* PtCr2O8 (C2/m): r2SCAN+rVV10 exfoliation energy without the dispersion term 4.2 meV/Å²
* 1T-CrTe2 (P-3m1): r2SCAN+rVV10 exfoliation energy without the dispersion term 11.4 meV/Å²
* TaTe3 (Cmcm): r2SCAN+D4 exfoliation energy without the dispersion term 9.4 meV/Å²
* ilmenite-type TiSnO3: r2SCAN+U+rVV10 exfoliation energy without the dispersion term 2.4 meV/Å²
* rhombohedral InTaO3 (R-3, no. 148): r2SCAN+rVV10 exfoliation energy without the dispersion term 4.9 meV/Å²